| formula | symmetry | system | functional | remark | result |
|---|---|---|---|---|---|
| orthorhombic Mn2NiCuBiSb | Pmm2, No. 25 | 1/1 superlattice | DFT-PBE | - | total magnetic moment per atom 1.45 μ_B/atom |
| ScSbTe3 | - | free-standing 2D crystal, two monolayers stacked with a 180° twist, tellurium above deeper-lying tellurium | PBE+D3(BJ) | doubtful | ionization potential (IP) 3.40 eV |
| ordered GaSe0.5S0.5 | - | free-standing 2D crystal, 2L, θ = 180°, S atop Ga | r2SCAN+D3(BJ) | doubtful | electron affinity (EA) 3.65 eV |
| monoclinic Sn2Ge2TeSSe2 | Pm, No. 6 | 2/2 superlattice | rev-vdW-DF2 | - | crystallographic density Dx 5.558 g/cm3; average nearest-neighbor distance 2.671 Å; unit-cell parameter a 4.560 Å; b lattice parameter 4.051 Å; unit-cell edge length c 22.65 Å; β (conventional cell) 90.27 degrees |
| trigonal CdHg2STe2 | P3m1, No. 156 | - | DFT-PBE | - | ΔHf -0.29 eV per atom |
| orthorhombic Cd2ZnSe2Te | Imm2, No. 44 | - | DFT-PBE | - | crystallographic density Dx 5.370 g/cm3; average nearest-neighbor distance 2.636 Å; unit-cell parameter a 4.354 Å; b lattice parameter 4.388 Å; unit-cell edge length c 18.64 Å; average distance d_avg from Se to the 4 nearest atoms 2.653 Å |
| VS2 (vanadium disulfide) | - | free-standing 2D crystal, 2L, θ = 180°, S-over-hollow registry | PBE+D3(BJ) | - | DOS near EF (about ±0.2 eV) 0.411 states/eV per atom; spin polarisation in the vicinity of the Fermi level -25.19 %; maximum site-projected spin moment 0.788 μ_B; interlayer binding energy of the bilayer 0.579 J m-2 |
| monoclinic V2TaTiC4 | P2/m, No. 10 | 1/1 superlattice | DFT-PBE | - | mean atomic volume 9.9 Å³/atom |
| trigonal CrFeN2 | P3m1, No. 156 | - | DFT-r2SCAN | - | total magnetic moment per atom 1.44 μ_B/atom |
| tetragonal NaAgIn2Se4 | I-4, No. 82 | 1/1 superlattice | PET-OMat-S+D3(BJ) (machine-learned potential) | - | compression modulus 39 GPa |
| CdCl2 (cadmium(II) chloride) | - | free-standing 2D crystal, two monolayers in the same orientation, chlorine above cadmium | HSE03 | - | ionization potential (IP) 8.77 eV |
| BiSbSeTe2 | - | sheet | PBE+D3 | doubtful | electron affinity (EA) 4.33 eV |
| MoSeTe | - | free-standing 2D crystal, 2L, θ = 0°, Te-over-hollow registry | rev-vdW-DF2 | - | unit-cell parameter a 3.421 Å; average nearest-neighbor distance 2.607 Å; thickness excluding van der Waals radii 10.27 Å; centre-to-centre interlayer spacing 6.784 Å |
| monoclinic ordered TiSe0.5S0.5 | P2_1/c, No. 14 | 2/2 superlattice | DFT-PBE | - | calculated band gap 0.00 eV |
| Sc2SeTe2 | - | free-standing 2D crystal, two monolayers in the same orientation, tellurium above selenium | DFT (LDA) | doubtful | electron affinity (EA) 5.25 eV |
| VAsBr | - | free-standing 2D crystal | PBE+D3(BJ) | - | ΔHf -0.25 eV per atom |